With HSE06, we obtain for YHSe [#129] a computed least direct gap of 0.78 eV.